Calculated properties

* HfTiMo2N4 (C2/m), (010) surface, 5.8 Å film: PBEsol density of states within about 0.2 eV of the Fermi level 0.471 states/eV per atom
* Mg<sub>4</sub>In<sub>5</sub>Ga, (001) slab, about 14 Å thick (on the ordered crystal's own axes), with Al for the outermost In: LDA density of states within about 0.2 eV of the Fermi level 0.407 states/eV per atom
* orthorhombic Ba<sub>2</sub>SnGe (Amm2): r²SCAN+rVV10 density of states within about 0.2 eV of the Fermi level 0.310 states/eV per atom, mean Fermi velocity 3.132 10⁵ m/s
* orthorhombic TaPd<sub>2</sub> (100) surface (Immm), 7.1 Å film: HSE06 density of states within about 0.2 eV of the Fermi level 0.559 states/eV per atom
* tetragonal Y<sub>2</sub>AuSi<sub>2</sub> (P4/mbm): BLYP density of states within about 0.2 eV of the Fermi level 0.559 states/eV per atom
* CaPd4P2 (P42/mnm), (001) surface, 9.2 Å film: rev-vdW-DF2 density of states within about 0.2 eV of the Fermi level 0.580 states/eV per atom
* ZrNiSi (Imm2), (100) surface, 5.9 Å film: r2SCAN density of states within about 0.2 eV of the Fermi level 0.735 states/eV per atom
* cubic NbNiSn (110) surface (F-43m), 8.4 Å film: mBEEF (remark: doubtful) density of states within about 0.2 eV of the Fermi level 0.486 states/eV per atom